Computed values

When AgHgSbSe2 [P2_1/m, monoclinic] (start: HSE06) is calculated with GW (G0W0 from HSE06), the calculated band gap E_g is 0.72 eV.
We ran r2SCAN on Zr3NiGe3 [C2/m] and found that its formation energy from the elements is -0.86 eV atom⁻¹.
When Mg4Te3S [Pmm2] is calculated with DD-r2SCANH with spin-orbit coupling, the smallest vertical gap relative to the band gap E_g, both from DD-r2SCANH is 0.00 eV.
We ran r2SCAN on Pd2Ag3 [R-3m, rhombohedral] and found that its magnetization M is 0.00 μB per atom.
We ran DD-r2SCANH on Li2C2N8·2H2O [P-1, triclinic] and found that its smallest vertical gap relative to the band gap E_g, both from DD-r2SCANH is 0.23 eV.
When Zn16Al15SbO16N16 [Cm, monoclinic] is calculated with r2SCANh, the cell volume per atom is 11.1 Å^3/atom.
We ran r2SCAN+rVV10 on the CsSb2F7(31-1) surface [C2/c, monoclinic] and found that its γ_surf is 0.29 J/m2.
We ran r2SCAN+rVV10 on the BaSrSb3(210) surface [Pnna, orthorhombic] and found that its WF is 3.12 eV.